According to r2SCAN+rVV10, a free-standing (100) film of 8 cation layers cut from rock salt (Fm-3m) MgO (2×2 cell, with 1 × (3 O replaced by 2 N) on each face per 35 Å² cell) (remark: not checked against measurements) has a mean bond length of surface nitrogen with 5 cation neighbours of 2.12 Å, an average Bader charge on surface N atoms bonded to 5 cations of -2.33 e, a mean bond length of surface oxygen with 5 cation neighbours of 1.96 Å and an average Bader charge on surface O atoms bonded to 5 cations of -1.67 e.